Calculations on the point defect La_B in Al7BN8 in Cm, #8 (atomically ordered alloy) with r2SCAN with HSE06 band edges + a polaron self-interaction correction (remark: the carriers may be the host's own) yield a zero-phonon transition energy for electron capture by the q = +1 defect of 4.59 eV, a relaxation energy for electron capture in charge state +1 of 0.66 eV, a mean phonon energy of the q → q − 1 electron-capture transition with q = +1 of 83 meV, a Huang–Rhys factor S (lower bound, electron capture, q = +1) of 7.9, a classical electron capture barrier ΔE_b (initial charge +1) of 5.87 eV and an emission FWHM at 300 K for electron capture in charge state +1 of 0.57 eV.
With PBE0-D3(BJ)//ωB97X-D3(BJ), we obtain for gaseous Ti(SH)3 (name: tris(sulfanyl)titanium) (remark: not checked against measurements) an IP_vert of 8.16 eV, an adiabatic ionization energy of 7.81 eV, an electron affinity (vertical) of 1.40 eV, an adiabatic electron affinity EA_ad of 1.83 eV and a vertical detachment energy (VDE) of the anion of 2.16 eV.
Calculations on the reaction NHNH* → 2 NH* on N/Ti-terminated TiN(100) with rev-vdW-DF2 yield a N–N separation in the transition state of the bond undergoing scission of 2.02 angstrom, a TS imaginary mode frequency with a frozen slab (absolute value) of 618 1/cm, a net Bader charge of the adsorbate at the transition state of -1.21 e and a ΔZPE‡ (forward) of -0.14 eV.
With RPBE//rev-vdW-DF2, we obtain for the reaction Hf(CH3NCH2)(N(CH3)2)* → Hf(N(CH3)2)* + CH3NCH2* on Hf/N-terminated HfN(100) (remark: this method puts whole depositions too far uphill; the program warned about an electronic state) an energy change of the surface reaction, each species adsorbed on its own of 1.39 eV.
Calculations on wurtzite AlN with Ca on 8.33% of the cation sites and Ti on 8.33% of the cation sites ((0001) film at 0% biaxial strain, one quasi-random Al40Ca4Ti4N48 cell) with r2SCAN (remark: not checked against measurements) yield an open-circuit LA velocity along c, v_L^D of 9.91 km s⁻¹.
Calculations on an O atom (bonded to 1 In and 2 Ga; 3.39 Å from the defect) at interstitial H (charge -1; as a hydroxyl; nearest metals Zn at 2.5 Å, Ga at 2.5 Å, In at 2.8 Å, Zn at 2.8 Å and In at 3.0 Å) in amorphous In-Ga-Zn oxide (In:Ga:Zn = 2:2:1) with r2SCAN (remark: not checked against measurements; a learned potential made the glass; metals trap two of the electrons, and in HSE06 such forms are almost never as stable as charge +1; without the cell's charged background, about 0.2 eV higher per unit of positive charge; with the core hole its sign may differ) yield an initial-state O 1s core-level binding energy shift relative to the O average in the defect-free film of 0.17 eV and an initial-state ΔBE(O 1s) vs. the same atom without the defect of -0.05 eV.
Calculations on the reaction CH3NC(CH3)NCH* → CH3CNCH3* + HCN* on Ru(10-11) with harmonic transition-state theory on rev-vdW-DF2 (remark: this method missed its lab check on barriers) yield a log10(k_f/s⁻¹) at 200 °C of 6.9, a log10(k_f/s⁻¹) at 300 °C of 7.9, a log10(k_f/s⁻¹) at 400 °C of 8.6 and a base-10 logarithm of the per-site reverse rate constant in s⁻¹ at 300 °C and unit coverages of 3.3.
Calculations on water attack on cluster-modeled SiGe (Si(GeH3)(OH)2-GeH3) with Si-Ge bond rupture in aqueous solution (model with 3 extra explicit waters, reacting associatively in pure water) with ωB97M-V/C-PCM//B3LYP-D4 (remark: this method missed its lab check; the change with temperature is unreliable; ωB97M-V's barriers for Ge and SiGe are far above those from measured etch rates) yield a decadic logarithm of the Eyring–Polanyi rate per bond in s⁻¹ at 80 °C in neat water of -0.7 and a decadic logarithm of the Eyring–Polanyi rate per bond in s⁻¹ at 160 °C in neat water of 0.1.
Calculations on the reaction Ru(tmm)(CO)3 → Ru(tmm)(CO)2* + CO (Ru(tmm)(CO)3 = tricarbonyl(trimethylenemethane)ruthenium) at a full inhibitor layer of methanesulfonic acid (bound by MeSO3H + OH* → CH3SO3* + H2O; 3.4 per nm²) on OH-terminated amorphous SiO2 (4.1 OH nm⁻²) (cell footprint 1.45 nm², gas pressure set to 10 Pa) with transition-state theory on rev-vdW-DF2//r2SCAN+rVV10 (remark: not checked against measurements; from a constrained structure, not a true saddle; one patch of a glass that a learned potential made; the constraint may raise the top; the slab has a lower form; with estimated vibrations) yield a log10 of the surface reaction rate constant relative to the adsorbed state, k in s⁻¹, T = 250 °C of -19.7.
Calculations on the gas-phase DEA reaction CHF2CHF + e⁻ → CHF2CH + F⁻ (parent molecule: 1,2,2-trifluoroethyl radical) with r2SCAN-D4//ωB97X-D3(BJ) (remark: not checked against measurements) yield a thermodynamic energy threshold E_thr at 0 K of 1.83 eV.
With HISS + one-dimensional multiphonon theory with HSE06 coupling, we obtain for the point defect Pt_Ga in IGZO in P2/m, #10 (cation-ordered structure, total magnetic moment 1 μB for q = 0 and 0 μB for q = -1) (remark: from an extrapolated curve; other routes probably dominate; such values missed their lab check badly, and real capture can be far faster) a direct nonradiative multiphonon hole capture cross section at T = 300 K, initial charge state -1 of 3.6e-21 cm².
With harmonic transition-state theory on RPBE//rev-vdW-DF2, we obtain for *H2O + *F → *HF + *OH on Rh(211) (remark: the saddle is mainly another motion than the bond's breaking) a log10 of the forward reaction rate per site in s⁻¹ at unit coverages and 200 °C of 8.7, a log10 of the forward reaction rate per site in s⁻¹ at unit coverages and 300 °C of 9.1, a log10 of the forward reaction rate per site in s⁻¹ at unit coverages and 400 °C of 9.4 and a base-10 logarithm of the per-site reverse rate constant in s⁻¹ at 300 °C and unit coverages of 10.0.